{"compound": "Zn3Mn3Se2Te4", "space_group": "P3m1", "method": "DFT-PBEsol", "volumetric mass density [g/cc]": 5.268, "mean nearest-neighbour distance [Å]": 2.568, "a [Å]": 4.202, "c-axis lattice parameter [Å]": 21.22, "mean bond length between the Zn site and its 4 nearest neighbours [Å]": 2.556}
{"compound": "ScPt₅As", "space_group": "P4/mmm", "method": "DFT-r2SCAN", "volumetric mass density [g/cc]": 15.98, "mean nearest-neighbour distance [Å]": 2.616, "a [Å]": 4.017, "c-axis lattice parameter [Å]": 7.052, "mean bond length between the Sc site and its 12 nearest neighbours [Å]": 2.826}